Co3MnTa2 [P63/mmc] was studied in r²SCAN, where its volume equals 13.0 Å³ per atom. LiGe2SiP3 [Pmc21] was studied in HSE, where its calculated least direct gap equals 1.90 eV and its calculated band gap with spin-orbit coupling equals 1.71 eV. Within r²SCAN, TlRb2SbO3 [P213] is found to have a density of 5.44 g/cm³, an energy above competing phases of -25 meV/atom and a cohesive energy of 3.56 eV/atom. Within HSE, NaCsS [P63/mmc] is found to have a calculated least direct gap of 3.17 eV and a calculated band gap with spin-orbit coupling of 3.15 eV. Within GGA-PBEsol, CdNi2Y2 [P4/mbm] is found to have a magnetic moment of 0.00 μB per atom. Within HSE, Ga18In17GdAs36 [P-4m2] is found to have a calculated band gap of 0.78 eV. MoBi6O12 [R-3] was studied in HSE, where its calculated band gap equals 2.70 eV. Within the study of doping limits (r2SCAN+rVV10, against HSE06's band edges), GaInTe2 [Pnma] is found to have a p-type doping limit above the valence-band top of -0.85 eV.